First-principles data

Crystal	Space group	Case	Functional	Remark	Result
Hf3Te2Se4	P31m	(0001) surface	r2SCAN+rVV10	-	surface energy per unit area 0.15 J/m2
Zn2GeON2	I-4m2	-	r2SCAN meta-GGA	-	high-frequency dielectric constant ε_∞ (r2SCAN) 5.27
ScCrTeO6	P-31c	(0001) surface plane	r2SCAN+U	may be polar	surface energy per unit area 2.13 J/m2
CsPaO3	Pm-3m	temperature: 300	r2SCAN meta-GGA	-	lattice thermal conductivity along [001] at 300 K obtained by solving the BTE with r2SCAN force constants 8.34 W m-1 K-1